{"formula": "BaMgAsF", "sg": "P4/nmm", "case": "at the lattice parameters of BaMgPF", "xc": "DFT (PBEsol)", "remark": "without LO-TO splitting", "highest optical phonon frequency at Γ [cm⁻¹]": 330}
{"formula": "titanium zinc antimonide TiZn₅Sb", "sg": "P4/mmm", "xc": "DFT (PBEsol)", "remark": "without LO-TO splitting", "highest optical phonon frequency at Γ [cm⁻¹]": 257}